Simulation summary

[r2SCAN] Sc4Ir2Au [R-3m], Cd substituting for Au, 1 in 4: cell parameter a = 4.605 angstrom, unit-cell edge length c = 22.15 angstrom, average distance from the dopant site to its 14 nearest neighbors = 3.033 angstrom, change in cell volume per atom = 0.699 %
[MGGAC] SnZrBr6 [C2/m], sheet, 2 layers: VBM depth below vacuum = 6.66 eV
[HSE06] Zr3Co2PdAl3 [P-62m], (10-10) surface, 12.0 Å film: electronic density of states near the Fermi level (within about 0.2 eV) = 0.590 states/eV per atom
[optB88-vdW] ScTi2PtN [I4/mcm], (100) surface, 8.5 Å film: electronic density of states near the Fermi level (within about 0.2 eV) = 0.703 states/eV per atom